Within DD-RSH-CAM, the Hf self-interstitial in hafnium tetraiodide [C2/c, no. 15] is found to have a (4+/3+) transition level above the valence band of 0.74 eV, a (4+/3+) transition level below the conduction band of 2.85 eV, a (3+/2+) triple donor level above the valence band of 1.27 eV, a (3+/2+) triple donor level below the conduction band of 2.32 eV, a (2+/+) double donor level above the valence band of 1.98 eV and a (2+/+) double donor level below the conduction band of 1.61 eV.
A Sr vacancy defect in Sr4Zr3TiO12 [P-1, no. 2] (site multiplicity 2, Wyckoff letter i, coordinates 0.0, 0.48, 0.74) was studied in r2SCAN with HSE06 band edges (remark: further charges may be stable), where its (2+/0) transition level above the valence band equals 0.51 eV, its (2+/0) transition level below the conduction band equals 3.72 eV, its (0/2−) transition level above the valence band equals 0.93 eV and its (0/2−) transition level below the conduction band equals 3.31 eV.
Within r2SCAN+rVV10, Y3GaS(0 0 1) [Cmcm, no. 63] (Y-terminated, with S beneath) is found to have a work function Φ of 3.0 eV.
The random-alloy phase of Cd0.75Pb0.25Se [P6_3mc, no. 186] was studied in r2SCAN+rVV10 (remark: The cell didn't keep the structure that is given, since its atoms moved up to 1.0 Å from their sites, so its values are those of a distorted form), where its average length of the cadmium–selenium bonds in this structure equals 2.65 angstrom and its average length of the lead–selenium bonds in this structure equals 2.93 angstrom.
Hg on Mg's site in Mg2HgTe3 [Cc] (site 4a at 0 0.08 0) was studied in DD-RSH-CAM (remark: further charges may be stable), where its (2+/0) transition level above the valence band equals 0.26 eV and its (2+/0) transition level below the conduction band equals 2.30 eV.
A W dopant on a Nb site in Ag3NbS4 [P-43m, no. 215] (under the most favorable growth conditions for the defect) was studied in r2SCAN+rVV10 with HSE06 band edges, where its formation energy ΔE_f with the Fermi level at the center of the bandgap equals 1.66 eV.
The (0001) surface of GaAl7O12 [R-3] (ending in GaAl3 over 12 O) was studied in r2SCAN, where its outward displacement of the outermost Ga atoms relative to the slab centre equals -0.57 angstrom and its outward displacement of the outermost Al atoms relative to the slab centre equals -0.72 angstrom.
Antisite S on the Se sublattice in Mg2ZnSe2S [Cmc2_1, no. 36] was studied in r2SCAN with HSE06 band edges, where its number of unpaired electrons (q = +1) equals 1 and its number of unpaired electrons (q = 0) equals 0.00.
Within HSE06, Li on Zn's site next to a vacancy of O in wurtzite ZnO [P63mc] (remark: Li_Zn probably holds its hole too weakly here) is found to have a pairing energy (Li_Zn⁻ + Vac_O²⁺ → (Li_Zn-Vac_O)⁺, positive = bound) of 1.39 eV and a pairing energy (Li_Zn⁻ + Vac_O⁰ → (Li_Zn-Vac_O)⁻, positive = bound) of 0.21 eV.
A Cl dopant on an O site in Mg2Mo3O8 [P6_3mc, no. 186] (under growth conditions most conducive to the defect, on the 2a site at (0, 0, 0.08)) was studied in r2SCAN with HSE06 band edges (remark: further charges may be stable), where its formation energy ΔE_f with the Fermi level at the center of the bandgap equals 0.36 eV.
Within r2SCAN, CaIrZn3(1 1 0) [P4/nmm, no. 129] (IrZn2-terminated, with CaZn beneath) is found to have a work function Φ of 4.4 eV.
Within HSE06, Mg on Hf's site in HfO2 [Pca21] (remark: the host may rearrange around Mg_Hf(0)) is found to have a M_tot (q = 0) of 0 μB.
Within r2SCAN+U, a neutral Mn vacancy in MnPO4 [Pnma] (Mn-rich) is found to have a change in total magnetization of 3 μB.
Cd2IBr3 [C2/m, no. 12] was studied in r2SCAN+rVV10, where its energy above hull (E_hull) equals 8 meV/atom, its cohesive energy E_c equals 2.38 eV per atom, its density equals 5.31 g/cm3 and its energy of formation including the spin-orbit interaction equals -0.948 eV per atom.
Within HSE06, the random-alloy phase of ScV0.75P0.25O4 [I4_1/amd, no. 141] is found to have a conduction band edge near k = (0, 0, 0.16) relative to the VBM of 4.45 eV.
Within r2SCAN with HSE06 band edges, a P dopant on a S site in NaErS2 [R-3m, no. 166] is found to have a number of unpaired electrons (q = +2) of 1, a number of unpaired electrons (q = 0) of 1 and a number of unpaired electrons (q = -1) of 0.00.
Sr on Ag's site in CaAgSb [Pnma] was studied in r2SCAN with HSE06 band edges (remark: further charges may be stable), where its (+/0) donor level above the valence band equals 0.40 eV and its (+/0) donor level below the conduction band equals 0.02 eV.
An Al dopant on a Mg site in Mg3BiN [Pm-3m, no. 221] was studied in r2SCAN with HSE06 band edges, where its (+/0) donor level above the valence band equals 1.26 eV and its (+/0) donor level below the conduction band equals 0.00 eV.
A Si dopant on an Al site in YAM (YAM) (site 4e, (x, y, z) = (0.46, 0.17, 0.12), μ limit with the lowest defect E_form) was studied in r2SCAN with HSE06 band edges (remark: further charges may be stable), where its defect formation energy at the valence band maximum (q = +1) equals -4.44 eV.
Within r2SCAN with HSE06 band edges, a Ni dopant on an Al site in La3BeAlS7 [P6_3, no. 173] (under the most favorable growth conditions for the defect) is found to have a formation energy ΔE_f with the Fermi level at the center of the bandgap of -0.64 eV.
Within r2SCAN+rVV10 with HSE06 band edges, the Sb self-interstitial in LaSb3Te6 [P2_1/m, no. 11] (remark: further charges may be stable) is found to have a zero-phonon line for electron capture in charge state +3 of 0.51 eV and a lattice relaxation energy for electron capture by the +3 charge state of 0.33 eV.
Within r2SCAN with HSE06 band edges, an O vacancy defect in Sr3MgPtO6 [R-3c, no. 167] (remark: further charges may be stable) is found to have a number of unpaired electrons (q = +2) of 0.00, a number of unpaired electrons (q = +1) of 1 and a number of unpaired electrons (q = 0) of 0.00.
A small hole polaron in Be2GeSiP4 [I-4, no. 82] was studied in r2SCAN (remark: no self-trapped carrier was found), where its self-trapping energy equals 0.00 eV.
Within r2SCAN with HSE06 band edges, an O dopant on an As site in MgSiAsP [Cc, no. 9] (under the most favorable growth conditions for the defect) is found to have a formation energy ΔE_f with the Fermi level at the center of the bandgap of 2.34 eV.
Ti3TaS8 [R-3m, no. 166] was studied in r2SCAN+rVV10, where its N(E_F) with SOC equals 0.37 per eV per atom and its cohesive energy with SOC equals 5.35 eV per atom.
Within r2SCAN+rVV10 with HSE06 band edges, Cl on O's site in V2O5 [Cmcm] (site 8f at 0 0.04 0.12, in equilibrium with the phases into which the crystal would decompose) is found to have a defect formation energy at the valence band maximum (q = +1) of -0.45 eV, a defect formation energy at the valence band maximum (q = 0) of 2.26 eV and a defect formation energy at the valence band maximum (q = -1) of 6.89 eV.
Within r2SCAN with HSE06 band edges, a F dopant on a S site in Cu2CdSiSeS3 [Cm, no. 8] (Wyckoff site 4b, x = 0.36, y = 0.28, z = 0.23, growth conditions minimizing the defect formation energy) (remark: further charges may be stable) is found to have a formation energy ΔE_f with the Fermi level at the center of the bandgap of 1.42 eV.
Within r2SCAN, the random-alloy phase of Hf0.875Nb0.125O2 [P2_1/c, no. 14] is found to have an average magnitude of the local Nb spin moment (atomic spheres) of 0.42 μB.
Ba vacancy in Ba2SeS [R-3m] (in the growth that favours it most) was studied in r2SCAN+rVV10 with HSE06 band edges (remark: further charges may be stable), where its defect formation energy at the valence band maximum (q = +4) equals 1.36 eV, its defect formation energy at the valence band maximum (q = +3) equals 1.45 eV, its defect formation energy at the valence band maximum (q = +2) equals 1.44 eV, its defect formation energy at the valence band maximum (q = +1) equals 2.33 eV, its defect formation energy at the valence band maximum (q = 0) equals 3.09 eV and its defect formation energy at the valence band maximum (q = -1) equals 3.41 eV.
Within r2SCAN with HSE06 band edges, antisite Mg on the Ca sublattice in calcium magnesium pyrophosphate [P-1, no. 2] is found to have a (+/0) donor level above the valence band of 1.31 eV and a (+/0) donor level below the conduction band of 5.90 eV.
rock-salt scandium antimonide(1 1 0) [Fm-3m, no. 225] (terminated by half a layer of ScSb, with ScSb beneath) was studied in r2SCAN+rVV10, where its outward displacement of the outermost Sc atoms relative to the slab centre equals -0.31 angstrom and its outward displacement of the outermost Sb atoms relative to the slab centre equals 0.09 angstrom.
VW2Mo5(1 0 1) [I4/mmm, no. 139] (VWMo2-terminated, with WMo3 beneath) was studied in r2SCAN, where its work function Φ equals 4.6 eV.